Computed values

We ran r2SCAN+rVV10 on Si(nPr)(OMe)3 adsorbed on W(110), with half a layer of O in threefold hollows (2×1) (coverage 0.59 per nm², intact) and found that its shortest O_ads–W_surf bond distance is 2.39 angstrom, its largest Δr(Si–O) upon adsorption is 0.046 angstrom and its largest Δr(C–O) upon adsorption is 0.041 angstrom.